Formula & Space group & Functional & Strongest IR peak position [1/cm] & Intensity of the strongest IR band [km/mol] & Summed IR intensity ΣI_IR [km/mol] & Maximum polar-mode LO frequency ω_LO [1/cm] \\
\hline
alpha-manganese monotelluride & #194 & PBEsol+U & 137 & 385 & 572 & 187 \\
F6SrV & #2 & r2SCAN+U and HSE06 & 601 & 790 & 2947 & 734 \\
K2InCl5·H2O & #62 & r2SCAN & 3468 & 2718 & 5704 & 3498 \\
Cs2MnP2O7 & Pnma & r2SCAN+U and HSE06 & 1092 & 1760 & 6345 & 1211 \\